First-principles data

| Compound | Space group | Method | Lowest zone-center optical phonon frequency (negative if imaginary) [cm-1] |
|---|---|---|---|
| Co$_{3}$NiC$_{2}$ | Pm | SevenNet-0 (machine-learned potential) | 129.6 |
| NbIrCoNi | Pmmm | PET-OMat-S (machine-learned potential) | 143.1 |